Task: estimate the MS0 result for BiIn in C2/m, no. 12 (remark: doubtful: it includes the strain energy of another functional's geometry).
Answer: energy difference ΔE with respect to the P2/m arrangement having 50% dissimilar-atom pairs -28.73 meV/atom